Crystal & Case & Functional & Remark & Ru 3d5/2 core-electron binding energy (CEBE) from EF on a scale anchored to one measured line [eV] & ΔBE(Ru 3d5/2) vs. the substrate peak [eV] & Ru 3d5/2 CLS in the initial-state approximation, relative to the substrate peak [eV] & Final-state term of ΔEB(Ru 3d5/2) relative to the substrate peak [eV] \\
\hline
Ru(0001) slab with an ordered (2×2) overlayer of O adatoms in threefold hcp positions (¼ monolayer) & surface Ru atom (bonded to O and 9 Ru, and to I of the adsorbate; 1.1 Å below the adsorbate-free surface's top heavy atom; one of 3 alike) beside intact adsorbed TiI4, coverage 0.99 × 10¹⁴ cm⁻² & r2SCAN ΔSCF on r2SCAN+rVV10 geometries & its lab check passed, but had no case like this; partly dissociated, with a bond stretched by over 18%; at best metastable, as a reacted form is lower; a bond of the surface opens & 280.12 & 0.13 & 0.19 & -0.06 \\